Calculated properties

Task: estimate the HSE06 result for the F-F pair (F(i)–F(O)) in low quartz (SiO2).
Answer: (-2/0) CTL above the VBM 7.07 eV and (-2/0) CTL below the CBM 0.71 eV

Task: estimate the HSE06 result for La4Zr3O12 (031) [P-1, no. 2] (La4Zr3O12-terminated, with La4Zr3O12 beneath, from the bulk band edges).
Answer: ionization potential (IP) 6.0 eV

Q: What does r2SCAN give for Ru2FeAl (110) [Fm-3m, no. 225] (Ru2FeAl-terminated, with Ru2FeAl beneath)?
A: The mean tensile surface stress (τ_11 + τ_22)/2 is 2.8 N/m.

Task: estimate the r2SCAN result for In migration by the interstitial mechanism in HfSiO4 [I41/amd] (zircon-type, charge +1).
Answer: migration energy along [0 0 1] 0.17 eV and 3D migration energy E_m (upper bound) 1.64 eV

Q: What does r2SCAN with HSE06 band edges give for a Ti vacancy defect (VTi) in karrooite (MgTi2O5) [Cmcm, no. 63] (optimal growth conditions for forming the defect) (remark: further charges may be stable)?
A: The formation energy E_f of the defect with charge +2 for a Fermi level at the top of the valence band is 4.13 eV, the formation energy E_f of the defect with charge +1 for a Fermi level at the top of the valence band is 4.71 eV, the formation energy E_f of the defect with charge 0 for a Fermi level at the top of the valence band is 5.92 eV, the formation energy E_f of the defect with charge -1 for a Fermi level at the top of the valence band is 7.52 eV, the formation energy E_f of the defect with charge -2 for a Fermi level at the top of the valence band is 9.73 eV and the formation energy E_f of the defect with charge -3 for a Fermi level at the top of the valence band is 12.19 eV.

Task: estimate the HSE06 result for the F-Sn pair (F(i)–Sn(Hf)) in baddeleyite-type HfO2 (remark: Sn_Hf–F_i(+1) can rearrange into a lower defect; Sn_Hf–F_i(+1) is lower with its parts further apart; Sn_Hf–F_i can rearrange into a lower defect).
Answer: defect magnetic moment μ in the q = +1 state 2 Bohr magnetons

Task: estimate the r2SCAN with HSE06 band edges result for Cl on O's site in BaMo4O8(PO4)2 [I-42m] (site 8i at 0.14 0.14 0.22, in the growth that favours it most) (remark: further charges may be stable).
Answer: formation energy ΔE_f with the Fermi level at the center of the bandgap 1.55 eV

Task: estimate the r2SCAN+rVV10 with HSE06 band edges result for an Al vacancy defect (VAl) in InAlTe3 [Cc, no. 9].
Answer: (-3/-2) CTL above the VBM 1.31 eV and (-3/-2) CTL below the CBM 0.29 eV

Task: estimate the HSE06 result for the (101) surface of LaZnPO [P4/nmm] (ending in P over ZnO, from the bulk band edges).
Answer: ionization potential (IP) 5.0 eV

Q: What does r2SCAN give for CaCuSn3 (001) [Cmmm, no. 65] (CuSn2-terminated, with CaSn beneath)?
A: The WF is 4.7 eV.

Q: What does r2SCAN with HSE06 band edges give for Si incorporated on the vanadium sublattice (Si(V)) in brannerite-type MgV2O6?
A: The unpaired-electron count n_unp at a net charge of +2 is 1, the unpaired-electron count n_unp at a net charge of +1 is 0.00, the unpaired-electron count n_unp at a net charge of 0 is 1 and the unpaired-electron count n_unp at a net charge of -1 is 0.00.

Q: What does r2SCAN with HSE06 band edges give for a Ga vacancy defect (VGa) in ordered In0.125Ga0.875As [F-43m, no. 216] (24g site at (0.0, 0.25, 0.25))?
A: The (-3/-2) CTL above the VBM is 0.70 eV and the (-3/-2) CTL below the CBM is 0.35 eV.

Task: estimate the r2SCAN with HSE06 band edges result for Cl on O's site in ErBi2O4Cl [P4/mmm] (in the growth that favours it most).
Answer: formation energy ΔE_f with the Fermi level at the center of the bandgap 1.25 eV

Q: What does r2SCAN+rVV10 give for Tm(OH)2Cl [P21/m]?
A: The bulk interlayer spacing is 6.28 Å and the shortest interlayer contact is 2.46 Å.

Task: estimate the r2SCAN result for a random alloy of SrSi0.25Ge0.75O3 [C2/c].
Answer: volume per atom 16 Å3/atom

Task: estimate the r2SCAN+rVV10 result for Y6PdTe2 [Pnma].
Answer: total spin magnetic moment with spin-orbit coupling 0.26 μB per formula unit